We ran r2SCAN molecular dynamics on one impact of a neutral 50 eV Ar atom on reconstructed a-SiO2 surface with F (incident at 30° from the normal, on a line that passes 1.22 Å from F at the top and 0.88 Å from O 3.1 Å below the top, slab at 0 K) (remark: one trajectory, not a mean; a learned potential made the glass) and found that its final kinetic energy Ek of the atoms left behind after a 323 fs simulation is 13.32 eV, its end-of-run PE gain (after 323 fs) is 13.86 eV and its heat carried away to the surrounding material via damping during the entire 323 fs simulation is 19.33 eV.
When one impact of a neutral 50 eV Ar atom on adsorbate-free Si0.5Ge0.5(100) with p(2×2) dimer buckling (incident along the normal, aimed at a point 0.1 Å from the middle of the widest gap between the top atoms, on a line that passes 0.51 Å from Ge 2.9 Å below the top and 1.52 Å from Ge 4.3 Å below the top, slab at 0 K) is calculated with r2SCAN molecular dynamics (remark: the slab is thin for this impact; one trajectory, not a mean), the final kinetic energy Ek of the atoms left behind after a 416 fs simulation is 4.52 eV, the end-of-run PE gain (after 416 fs) is 16.02 eV and the heat carried away to the surrounding material via damping during the entire 416 fs simulation is 19.92 eV.
When one impact of a neutral 50 eV Ar atom on Si(100)-(2×1), with one Br on each dimer atom (incident at 30° from the normal, on a line that passes 1.79 Å from Br 2.1 Å above the top and 1.40 Å from Si at the top, slab at 0 K) is calculated with r2SCAN molecular dynamics (remark: one trajectory, not a mean), the final kinetic energy Ek of the atoms left behind after a 496 fs simulation is 9.14 eV, the end-of-run PE gain (after 496 fs) is 16.14 eV and the heat carried away to the surrounding material via damping during the entire 496 fs simulation is 21.07 eV.
We ran r2SCAN molecular dynamics on one impact of a neutral 50 eV Ar atom on free-standing single-layer graphene (incident along the normal, on a line that passes 1.10 Å from C at the top and 1.11 Å from C at the top, slab at 0 K) (remark: one trajectory, not a mean) and found that its final kinetic energy Ek of the atoms left behind after a 420 fs simulation is 13.64 eV, its end-of-run PE gain (after 420 fs) is 21.97 eV and its heat carried away to the surrounding material via damping during the entire 420 fs simulation is 12.86 eV.